crystal	symmetry	case	theory	S (AMSET, p = 10¹⁹ cm⁻³, T = 300 K) [uV/K]
monoclinic CsLuO₂	P2₁/m, monoclinic	temperature: 300, carriers: holes, doping: 19	AMSET in r²SCAN	438